Simulation summary

Calculations on C5NCl5 [Pc] with r2SCAN+rVV10 shifted to the HSE06 gap yield an onset of direct absorption at 1 per μm of 4.42 eV, a calculated onset above band gap of 0.08 eV, an onset of direct absorption at 10 per μm of 4.49 eV, a direct absorption at 589 nm of 0.00 per μm and an efficiency of an ideal solar cell 0.5 μm thick by direct absorption of 0.0 %. With r2SCAN+rVV10 shifted to the HSE06 gap, we obtain for C26H32N2O2 [P1] an onset of direct absorption at 1 per μm of 3.26 eV, a calculated onset above band gap of 0.01 eV, an onset of direct absorption at 10 per μm of 3.27 eV, a direct absorption at 589 nm of 0.00 per μm and an efficiency of an ideal solar cell 0.5 μm thick by direct absorption of 1.2 %. Calculations on Sr2OIF [Cmme] with r2SCAN+rVV10 shifted to the HSE06 gap yield an onset of direct absorption at 1 per μm of 4.42 eV, a calculated onset above band gap of 0.16 eV, an onset of direct absorption at 10 per μm of 5.70 eV, a direct absorption at 589 nm of 0.00 per μm and an efficiency of an ideal solar cell 0.5 μm thick by direct absorption of 0.0 %. Calculations on Ba2CoO4 [Cmcm] with r2SCAN+U shifted to the HSE06 gap yield an onset of direct absorption at 1 per μm of 3.27 eV, a calculated onset above band gap of 0.13 eV, an onset of direct absorption at 10 per μm of 3.82 eV, a direct absorption at 589 nm of 0.00 per μm and an efficiency of an ideal solar cell 0.5 μm thick by direct absorption of 2.5 %.